Computed values

compound & case & method & result \\
\hline
gas-phase insertion MoH2Cp2 + SiF2 → MoH(SiHF2)Cp2 & - & ωB97X-D3(BJ) & transition-state entropy at 298 K and 1 bar (relative to the separated reactants, singlet path) -165.1 J/(mol K); zero-point contribution to the transition-state enthalpy (relative to the separated reactants, singlet path) 1.1 kJ/mol \\
gas-phase ligand-exchange reaction NbCl5 + Al(CH3)3 → Nb(CH3)Cl4 + Al(CH3)2Cl & - & ωB97X-D3(BJ) & entropy change at 298 K and 1 bar from the separated reactants to the singlet activated complex of step 2 of 2 -185.4 J/(mol K); ZPE(TS) − ΣZPE(separated reactants) for step 2 of 2 on the singlet path 8.5 kJ mol⁻¹ \\
gas-phase ligand-exchange reaction CrO2Cl2 + BH3 → CrH(O)2Cl + BH2Cl & - & ωB97X-D3(BJ) & entropy change at 298 K and 1 bar from the separated reactants to the singlet activated complex of step 1 of 2 -136.7 J/(mol K); ZPE(TS) − ΣZPE(separated reactants) for step 1 of 2 on the singlet path 10.0 kJ mol⁻¹ \\
gas-phase reaction Ru(C2H5)Cp(CO)2 + cyclo[CH2SiH2CH2SiH2] → Ru(CH2SiH2CH2SiH2CH2CH3)Cp(CO)2 & second reactant: a molecular model of a carbosilane ring of two Si; surface modeled: a low-k organosilicate & ωB97X-D3(BJ) & entropy change at 298 K and 1 bar from the separated reactants to the singlet activated complex of step 1 of 2 -184.9 J/(mol K); ZPE(TS) − ΣZPE(separated reactants) for step 1 of 2 on the singlet path 0.7 kJ mol⁻¹ \\
insertion reaction SiH2(CH3)2 + SiH2 → CH3SiH(CH3)SiH3 in the gas phase & - & ωB97X-D3(BJ) & entropy change at 298 K and 1 bar from the separated reactants to the singlet activated complex of step 2 of 2 -150.3 J/(mol K); ZPE(TS) − ΣZPE(separated reactants) for step 2 of 2 on the singlet path 8.7 kJ mol⁻¹ \\
gas-phase ligand exchange Pt(MeCp)(CH3)3 + AlH3 → PtH(MeCp)(CH3)2 + AlH2(CH3) & - & ωB97X-D3(BJ) & entropy change at 298 K and 1 bar from the separated reactants to the singlet activated complex of step 2 of 2 -165.1 J/(mol K); ZPE(TS) − ΣZPE(separated reactants) for step 2 of 2 on the singlet path 11.3 kJ mol⁻¹ \\
the gas-phase reaction SiCl(CH3)3 + Si(NH2)4 → Si(CH3)3(NHSi(NH2)3) + HCl & second reactant: a molecular model of an amino group; surface modeled: silicon nitride & ωB97X-D3(BJ) & entropy change at 298 K and 1 bar from the separated reactants to the singlet activated complex of step 1 of 2 -176.7 J/(mol K); ZPE(TS) − ΣZPE(separated reactants) for step 1 of 2 on the singlet path 9.0 kJ mol⁻¹ \\
gas-phase silylation Ir(acac)(cod) + Si2H6 → Ir(SiH3)(cod) + SiH3OC(CH3)(CHC(CH3)(O)) & acac: acetylacetonate, cod: 1,5-cyclooctadiene & ωB97X-D3(BJ) & entropy change at 298 K and 1 bar from the separated reactants to the singlet activated complex of step 2 of 2 -186.8 J/(mol K); ZPE(TS) − ΣZPE(separated reactants) for step 2 of 2 on the singlet path 8.4 kJ mol⁻¹ \\
gas-phase oxygen atom transfer (OAT) reaction of PtCl2(CO) with N2O forming PtOCl2(CO) and N2 & - & ωB97X-D3(BJ) & transition-state entropy at 298 K and 1 bar (relative to the separated reactants, triplet path, step 2 of 2) -135.2 J/(mol K); zero-point contribution to the transition-state enthalpy (relative to the separated reactants, triplet path, step 2 of 2) -8.0 kJ/mol \\
gas-phase reaction WF6 + Si(OCH3)(OSiH3)3 → W(CH3O)F5 + SiF(OSiH3)3 & second reactant: a molecular model of a methoxy group; surface modeled: silica & ωB97X-D3(BJ) & transition-state entropy at 298 K and 1 bar (relative to the separated reactants, singlet path) -221.5 J/(mol K); zero-point contribution to the transition-state enthalpy (relative to the separated reactants, singlet path) 8.9 kJ/mol \\
gas-phase ligand-exchange reaction MoO2Br2 + BCl3 → MoO2BrCl + BBrCl2 & - & ωB97X-D3(BJ) & entropy change at 298 K and 1 bar from the separated reactants to the singlet activated complex of step 1 of 2 -171.4 J/(mol K); ZPE(TS) − ΣZPE(separated reactants) for step 1 of 2 on the singlet path 0.7 kJ mol⁻¹ \\
gas-phase ligand exchange Rh(MeCp)(chd) + AlH3 → RhH(chd) + AlH2(MeCp) & chd: 1,3-cyclohexadiene & ωB97X-D3(BJ) & entropy change at 298 K and 1 bar from the separated reactants to the singlet activated complex of step 1 of 2 -159.3 J/(mol K); ZPE(TS) − ΣZPE(separated reactants) for step 1 of 2 on the singlet path 5.8 kJ mol⁻¹ \\
the gas-phase silylation Ir(acac)(CO)2 + SiH4 → Ir(SiH3)(CO)2 + Hacac & Hacac: acetylacetone (enol), acac: acetylacetonate & ωB97X-D3(BJ) & entropy change at 298 K and 1 bar from the separated reactants to the singlet activated complex of step 2 of 2 -119.3 J/(mol K); ZPE(TS) − ΣZPE(separated reactants) for step 2 of 2 on the singlet path -5.1 kJ mol⁻¹ \\
gas-phase reaction of Ir(acac)(CO)2 with BCl3 to give IrCl(CO)2 and BCl2OC(CH3)(CHC(CH3)(O)) by ligand exchange & acac: acetylacetonate & ωB97X-D3(BJ) & entropy change at 298 K and 1 bar from the separated reactants to the singlet activated complex of step 2 of 2 -168.7 J/(mol K); ZPE(TS) − ΣZPE(separated reactants) for step 2 of 2 on the singlet path 2.1 kJ mol⁻¹ \\
gas-phase reaction TiI4 + N2H4 → Ti(NH2NH)I3 + HI & - & ωB97X-D3(BJ) & entropy change at 298 K and 1 bar from the separated reactants to the singlet activated complex of step 2 of 2 -153.3 J/(mol K); ZPE(TS) − ΣZPE(separated reactants) for step 2 of 2 on the singlet path -11.0 kJ mol⁻¹ \\
silyl-transfer reaction IrCl3 + SiH4 → Ir(SiH3)Cl2 + HCl in the gas phase & - & ωB97X-D3(BJ) & transition-state entropy at 298 K and 1 bar (relative to the separated reactants, triplet path, step 2 of 2) -135.0 J/(mol K); zero-point contribution to the transition-state enthalpy (relative to the separated reactants, triplet path, step 2 of 2) -1.2 kJ/mol \\
gas-phase ligand exchange Rh(acac)(cod) + Zn(C2H5)2 → Rh(C2H5)(cod) + Zn(C2H5)(acac) & acac: acetylacetonate, cod: 1,5-cyclooctadiene & ωB97X-D3(BJ) & transition-state entropy at 298 K and 1 bar (relative to the separated reactants, singlet path) -201.2 J/(mol K); zero-point contribution to the transition-state enthalpy (relative to the separated reactants, singlet path) 1.3 kJ/mol \\
gas-phase ligand-exchange reaction MoOCl3 + BH3 → MoH(O)Cl2 + BH2Cl & - & ωB97X-D3(BJ) & transition-state entropy at 298 K and 1 bar (relative to the separated reactants, doublet path, step 2 of 2) -169.7 J/(mol K); zero-point contribution to the transition-state enthalpy (relative to the separated reactants, doublet path, step 2 of 2) 16.6 kJ/mol \\
the gas-phase addition MoO2I2 + NH3 → Mo(NH2O)(OH)I2 & - & ωB97X-D3(BJ) & transition-state entropy at 298 K and 1 bar (relative to the separated reactants, triplet path, step 2 of 2) -142.6 J/(mol K); zero-point contribution to the transition-state enthalpy (relative to the separated reactants, triplet path, step 2 of 2) 5.5 kJ/mol \\
gas-phase addition of HCHO to MoO2Cl2 to form Mo(HCOO)(OH)Cl2 & - & ωB97X-D3(BJ) & transition-state entropy at 298 K and 1 bar (relative to the separated reactants, triplet path, step 2 of 2) -147.7 J/(mol K); zero-point contribution to the transition-state enthalpy (relative to the separated reactants, triplet path, step 2 of 2) -6.6 kJ/mol \\
gas-phase ligand exchange ScCp3 + Al(CH3)3 → Sc(CH3)Cp2 + Al(CH3)2Cp & - & ωB97X-D3(BJ) & entropy change at 298 K and 1 bar from the separated reactants to the singlet activated complex of step 1 of 2 -176.1 J/(mol K); ZPE(TS) − ΣZPE(separated reactants) for step 1 of 2 on the singlet path 6.0 kJ mol⁻¹ \\
gas-phase ligand-exchange reaction MoF5 + BH3 → MoHF4 + BH2F & - & ωB97X-D3(BJ) & transition-state entropy at 298 K and 1 bar (relative to the separated reactants, doublet path, step 2 of 2) -124.6 J/(mol K); zero-point contribution to the transition-state enthalpy (relative to the separated reactants, doublet path, step 2 of 2) 8.7 kJ/mol \\
silyl-transfer reaction Pt(CH3)2(CO)2 + SiH4 → Pt(SiH3)(CH3)(CO)2 + CH4 in the gas phase & - & ωB97X-D3(BJ) & entropy change at 298 K and 1 bar from the separated reactants to the singlet activated complex of step 1 of 2 -146.4 J/(mol K); ZPE(TS) − ΣZPE(separated reactants) for step 1 of 2 on the singlet path 5.1 kJ mol⁻¹ \\
silyl-transfer reaction RhCl(CO)2 + SiH2Cl2 → Rh(SiHCl2)(CO)2 + HCl in the gas phase & - & ωB97X-D3(BJ) & entropy change at 298 K and 1 bar from the separated reactants to the singlet activated complex of step 1 of 2 -178.8 J/(mol K); ZPE(TS) − ΣZPE(separated reactants) for step 1 of 2 on the singlet path 4.8 kJ mol⁻¹ \\